Q: What does transition-state theory on HSE06-D3(BJ)//r²SCAN+rVV10 with a ωB97M-V cluster correction give for the etch step (*O)3Si(CH3) + HCl(g) → (*O)2SiCl(CH3) + *OH (HCl breaking the Si-O back bond) on α-cristobalite SiO2(101) with 4.9 Si-CH3 per nm² (1.63 nm² cell) (remark: r2SCAN+rVV10 missed its lab check on barriers)?
A: The log10 of the rate of crossing the barrier in s⁻¹ (from the gas at 1 Torr, per free site, 25 °C) is -21.8, the log10 of the rate of crossing the barrier in s⁻¹ (from the gas at 1 Torr, per free site, 250 °C) is -11.5, the log10 of the rate of crossing the barrier in s⁻¹ (from the gas at 1 Torr, per free site, 600 °C) is -5.9, the log10 of the rate constant of crossing the barrier in s⁻¹ (from the adsorbed state, 25 °C) is -17.1, the log10 of the rate constant of crossing the barrier in s⁻¹ (from the adsorbed state, 250 °C) is -4.8 and the log10 of the rate constant of crossing the barrier in s⁻¹ (from the adsorbed state, 600 °C) is 1.8.